{"compound": "OsAl", "space_group": "Pm-3m", "system": "Na solute, chemical-potential range limited by precipitation of the pure elements or by vacancies forming spontaneously, without other compounds as competing phases", "method": "PBEsol on r²SCAN geometries", "remark": "the same calculation in r2SCAN missed its lab check; this route is in doubt", "activation energy for Os-vacancy-mediated diffusion at equilibrium under Os-rich conditions, referenced to the most stable site [eV]": 4.06, "equilibrium activation energy Q for diffusion via Al vacancies in the Os-rich limit, measured from its lowest-energy site [eV]": 6.95, "equilibrium activation energy Q for diffusion via Os vacancies in the Al-rich limit, measured from its lowest-energy site [eV]": 3.36, "activation energy for Al-vacancy-mediated diffusion at equilibrium under Al-rich conditions, referenced to the most stable site [eV]": 9.06}